Simulation summary

When a bismuth substitutional on tin in cubic ordered Mg2Si0.25Sn0.75 in No. 221 (substituted fraction x = 1/6) is calculated with r2SCAN meta-GGA, the lattice constant a is 6.678 Å, the mean distance from the doped site to its 8 nearest neighbours is 3.019 Å and the change in volume per atom is 0.991 %.
When Lu substituting for In in Pd3In in Pm-3m (1 in 8) is calculated with DFT (PBEsol), the density of states within about 0.4 eV of the Fermi level is 0.731 states/eV per atom.
We ran r2SCAN meta-GGA on a cobalt substitutional on molybdenum in scheelite-type MoSrO4 in No. 88 (dopant: Co, 12.5%) (remark: doubtful: the cell's symmetry or starting geometry may have kept it from a lower structure) and found that its mean distance from the doped site to its 4 nearest neighbours is 1.676 Å.
When a (010) slab of triclinic RuVO3 in No. 2 (thickness t = 12.7 Å) is calculated with SevenNet-0 (machine-learned potential), the surface energy is 1.76 J/m2.
We ran HISS on a (110) slab of tetragonal Ni4TiMg3 in No. 123 (thickness t = 4.2 Å) and found that its calculated band gap is 0.00 eV.
When a neutral carbon self-interstitial in trigonal CrMo3Ta2C6 in No. 156 (48-atom simulation cell, with respect to the elemental phases) is calculated with r²SCAN-L (remark: doubtful: it includes the strain energy of another functional's geometry), the formation energy is 0.47 eV.
We ran HSE06 hybrid DFT on Pb substituting for Ti in Ti6Al2O in Fm-3m (1 in 24) and found that its calculated gap between filled and empty levels is 0.000 eV.
When neutral lanthanum on the magnesium site in cubic InLaMgSr in No. 216 (32-atom simulation cell, with respect to the elemental phases) is calculated with DFT (PBEsol), the formation energy is 0.79 eV.
When a bromine substitutional on chlorine in a sheet of TlOCl (substituted fraction x = 1/8) is calculated with HSE06 hybrid DFT (remark: doubtful), the ionization energy is 8.29 eV.
We ran HSE06 hybrid DFT on a neutral Mg vacancy (next to 8 Mg) in D03 Mg3Y in Fm-3m (32-atom cell, Y-rich) (remark: doubtful: it includes the strain energy of another functional's geometry) and found that its formation energy is 1.68 eV.
We ran r2SCAN meta-GGA on MgAu2ZnAl in P3m1 and found that its density of states within about 0.2 eV of the Fermi level is 0.241 states/eV per atom.
We ran r2SCAN meta-GGA on monoclinic SnCaK2O4 in No. 10 and found that its lattice constant a is 5.837 Å, its lattice constant b is 3.334 Å and its lattice constant c is 6.427 Å.
When orthorhombic VTi3O8 in No. 71 is calculated with r2SCAN meta-GGA, the calculated band gap is 0.28 eV.
When a neutral Zr vacancy (14-fold site) in Zr4O in R-3 (30-atom cell, Zr-rich) is calculated with DFT (PBEsol), the formation energy is 2.93 eV.
When orthorhombic Zr6MoHfO16 in No. 23 is calculated with DFT (PBEsol), the volume is 14.0 Å³/atom.
We ran HISS on a freestanding sheet of orthorhombic ThSrBr6 in No. 51 (2-layer slab) and found that its mean electron effective mass is 1.03 m_e.
We ran DFT (PBEsol) on the neutral platinum vacancy in tetragonal Pt2BaAs2 in No. 139 (25-atom simulation cell, with respect to the elemental phases) and found that its formation energy is 1.41 eV.
We ran LDA (VWN) on the (11-20) surface of Y2CuAs2 in P63/mmc (8.1 Å film) and found that its density of states within about 0.2 eV of the Fermi level is 0.555 states/eV per atom.
When orthorhombic GaInSSe in No. 31 is calculated with PET-MAD-S 1.6+D3(BJ) (machine-learned potential), the shear modulus (Hill average) is 23.47 GPa, the Young's modulus (Hill average) is 57.10 GPa, the Poisson's ratio (Hill average) is 0.216, the longitudinal speed of sound in a polycrystal is 3.544 km/s, the transverse speed of sound in a polycrystal is 2.132 km/s and the elastic Debye temperature is 244.2 K.
When orthorhombic KFr3Br3Cl in No. 38 is calculated with DFT (PBEsol), the mean electronic relative permittivity is 2.698 and the long-wavelength refractive index (mean over directions) is 1.643.
When the neutral sulfur vacancy (next to 5 Pb and 1 Sn) in monoclinic SnCdPb6S8 in No. 10 (32-atom host supercell) is calculated with M06-2X, the calculated widest gap near the Fermi level is 2.583 eV and the calculated gap between filled and empty levels is 2.583 eV.
When a neutral bromine self-interstitial in trigonal La2GeBr2 in No. 164 (35-atom simulation cell, with respect to the elemental phases) is calculated with r²SCAN+rVV10, the formation energy is -0.81 eV.
We ran N12 on a sulfur substitutional on oxygen (next to 6 Sr) in cubic ordered Sr0.75Ca0.25O in No. 221 (substituted fraction x = 1/16) (remark: doubtful: it includes the strain energy of another functional's geometry) and found that its substitution energy is 3.10 eV.
We ran HSE06 hybrid DFT on the (101) surface of Sc5Au4In in P4/mmm (9.9 Å film) (remark: doubtful: it includes the strain energy of another functional's geometry) and found that its surface energy is 1.46 J/m2.